RbZn4As3 (P4/mmm), Te_{As} (8-fold site), 1-in-12 replacement; SCAN (remark: doubtful: it includes the strain energy of another functional's geometry); substitution energy: 0.60 eV
Si3C (P3m1), C_{Si}× (site 3 of 9), 36-site supercell, μ_C at the C-rich limit; LDA (remark: doubtful: it includes the strain energy of another functional's geometry); formation energy: -0.12 eV
rock salt MgO, (001) slab, d_slab = 8.4 Å; rSCAN (remark: doubtful: it includes the strain energy of another functional's geometry); surface energy: 1.11 J/m²; vs lab value: surface energy = 1.2 J/m² ((001) face, extrapolated to 0 K)
ordered GaTe0.5Se0.5, V_{Ga}× (next to 1 Ga and 3 Se) in a sheet, 64-atom simulation cell, with respect to the elemental phases; r2SCAN (remark: doubtful: it includes the strain energy of another functional's geometry); formation energy: 2.94 eV